DFT results

Crystal & Space group & Functional & Shear modulus [GPa] & Young modulus [GPa] \\
\hline
Sc2(CN2)3 & R-3c & r2SCAN & 32 & 85 \\
AlAuY2 & Fm-3m & r2SCAN & 31 & 82 \\